Within r²SCAN, Na4P2O7 [P212121, #19] is found to have a static dielectric constant of 5.7.